DFT results

ωB97M-V//ωB97X-D3(BJ) predicts that gaseous GeMe2(NH2)2 (name: diaminodimethylgermane) (remark: not checked against measurements) has a first vertical ionization energy of 8.92 eV and an adiabatic ionization potential of 8.23 eV.
r²SCAN-D4//ωB97X-D3(BJ) predicts that gaseous Ru(C6H6)(C4H6) (name: (benzene)(butadiene)ruthenium) (remark: not checked against measurements) has a first vertical ionization energy of 6.86 eV and an adiabatic ionization potential of 6.34 eV.
r²SCAN-D4//ωB97X-D3(BJ) predicts that gaseous Zn(allyl)Me (name: (allyl)(methyl)zinc) (remark: not checked against measurements) has a first vertical ionization energy of 8.04 eV and an adiabatic ionization potential of 7.63 eV.
r²SCAN-D4//ωB97X-D3(BJ) predicts that gaseous MgCp(NHMe) (name: (cyclopentadienyl)(methylamido)magnesium) (remark: not checked against measurements) has a first vertical ionization energy of 7.24 eV and an adiabatic ionization potential of 7.08 eV.